First-principles data

V_O–2F complex near the interface of a-Al2O3 on a-InGaZnO4, 2.4 Å from interface 1 on the amorphous InGaZnO4 side
functional: DFT (r2SCAN)
remark: one site in one model; a nearby site is lower; a lower state of another sort isn't counted; a lower structure may be missing; not checked against measurements
BE (positive if bound) vs. 2 separate interstitial F 6.3 Å into a-InGaZnO4, EF set at the a-InGaZnO4 VBM: 0.91 eV
binding energy relative to 2 separated F interstitials 6.3 Å deep in amorphous InGaZnO4 (positive for binding), with the Fermi level at the a-InGaZnO4 midgap: 2.46 eV